| compound | case | method | remark | result |
|---|---|---|---|---|
| [Ru(C<sub>2</sub>H<sub>7</sub>O<sub>7</sub>P<sub>2</sub>)(H<sub>2</sub>O)<sub>5</sub>]²⁺(aq) | octahedral, doublet, ligand bound by 1 phosphoryl O, protonated at alcohol O and phosphoryl O ×3; ligand, in any protonation state: 1-hydroxyethane-1,1-diphosphonate | ωB97M-V/SMD//B3LYP-D4 with no outer waters | - | intrinsic atomic orbital charge on Ru 1.42 e; intrinsic atomic orbital charge on the 1-hydroxyethane-1,1-diphosphonate ligand -0.37 e; mean intrinsic atomic orbital charge per water ligand 0.19 e; intrinsic atomic orbital charge on the most positive H 0.453 e; spin population on Ru 0.92 |
| [Ru(C<sub>6</sub>H<sub>4</sub>O<sub>2</sub>)<sub>2</sub>(H<sub>2</sub>O)<sub>2</sub>]- in aqueous media | octahedral, doublet, ligand bound by 4 phenolic O; ligand, in any protonation state: catecholate | ωB97M-V/SMD//B3LYP-D4 with no outer waters | - | intrinsic atomic orbital charge on Ru 1.25 e; mean intrinsic atomic orbital charge per catecholate ligand -1.28 e; mean intrinsic atomic orbital charge per water ligand 0.16 e; intrinsic atomic orbital charge on the most positive H 0.436 e; spin population on Ru 0.80 |
| [Ru(OH)<sub>4</sub>(H<sub>2</sub>O)<sub>2</sub>]- in aqueous media | six-coordinate octahedral, total spin 1/2 | ωB97M-V/SMD//B3LYP-D4 with no outer waters | - | intrinsic atomic orbital charge on Ru 1.29 e; mean intrinsic atomic orbital charge per hydroxide ligand -0.64 e; mean intrinsic atomic orbital charge per water ligand 0.13 e; intrinsic atomic orbital charge on the most positive H 0.429 e; spin population on Ru 0.87 |
| [Ru(CH<sub>4</sub>N<sub>2</sub>O)(H<sub>2</sub>O)<sub>5</sub>]³⁺(aq) | octahedral, doublet, ligand bound by 1 carbonyl O; ligand, in any protonation state: urea | ωB97M-V/SMD//B3LYP-D4 with no outer waters | - | intrinsic atomic orbital charge on Ru 1.43 e; intrinsic atomic orbital charge on the urea ligand 0.35 e; mean intrinsic atomic orbital charge per water ligand 0.24 e; intrinsic atomic orbital charge on the most positive H 0.459 e; spin population on Ru 0.91 |
| [Ru(C<sub>3</sub>H<sub>6</sub>NO<sub>2</sub>)(H<sub>2</sub>O)<sub>4</sub>]²⁺(aq) | octahedral, doublet, ligand bound by 1 amine N and 1 carboxyl O; ligand, in any protonation state: β-alaninate | ωB97M-V/SMD//B3LYP-D4 with no outer waters | - | intrinsic atomic orbital charge on Ru 1.35 e; intrinsic atomic orbital charge on the β-alaninate ligand -0.24 e; mean intrinsic atomic orbital charge per water ligand 0.22 e; intrinsic atomic orbital charge on the most positive H 0.454 e; spin population on Ru 0.91 |
| [Ru(CH<sub>5</sub>N)(H<sub>2</sub>O)<sub>5</sub>]³⁺(aq) | octahedral, doublet, ligand bound by 1 amine N; ligand, in any protonation state: methylamine | ωB97M-V/SMD//B3LYP-D4 with no outer waters | - | intrinsic atomic orbital charge on Ru 1.40 e; intrinsic atomic orbital charge on the methylamine ligand 0.37 e; mean intrinsic atomic orbital charge per water ligand 0.25 e; intrinsic atomic orbital charge on the most positive H 0.458 e; spin population on Ru 0.94 |
| [RuO<sub>2</sub>F(OH)<sub>2</sub>]- in aqueous media | TBPY-5 geometry, singlet spin state | ωB97M-V/SMD//B3LYP-D4 with no outer waters | a closed shell was kept, though an open one is lower | intrinsic atomic orbital charge on Ru 1.87 e; intrinsic atomic orbital charge on the F ligand -0.74 e; mean intrinsic atomic orbital charge per oxo ligand -0.62 e; mean intrinsic atomic orbital charge per hydroxide ligand -0.45 e; intrinsic atomic orbital charge on the most positive H 0.402 e |
| [Ru(C<sub>3</sub>H<sub>4</sub>N<sub>2</sub>)<sub>2</sub>(H<sub>2</sub>O)<sub>4</sub>]³⁺(aq) | octahedral, doublet, ligand bound by 2 ring N, protonated at ring N ×2; ligand, in any protonation state: imidazole | ωB97M-V/SMD//B3LYP-D4 with no outer waters | - | intrinsic atomic orbital charge on Ru 1.33 e; mean intrinsic atomic orbital charge per imidazole ligand 0.40 e; mean intrinsic atomic orbital charge per water ligand 0.22 e; intrinsic atomic orbital charge on the most positive H 0.450 e; spin population on Ru 0.92 |